Calculated properties

With r²SCAN ΔSCF on r²SCAN+rVV10 geometries, we obtain for a surface Mo atom (bonded to 10 Mo, and to Cl of the adsorbate; level with the adsorbate-free surface's top heavy atom; one of 4 alike) beside intact adsorbed HfCp2Cl2 on uncovered (110) face of molybdenum (coverage 0.89 × 10¹⁴ cm⁻²) (remark: its lab check passed, but had no case like this; at best metastable, as a reacted form is lower) a core-level Mo 3d5/2 binding energy (from the Fermi level, calibrated to one measured line) of 227.69 eV, a core-level Mo 3d5/2 binding-energy shift (relative to the substrate's own line) of -0.21 eV, an initial-state part of the Mo 3d5/2 shift (relative to the substrate's own line) of -0.06 eV and a final-state (screening) part of the Mo 3d5/2 shift (relative to the substrate's own line) of -0.15 eV.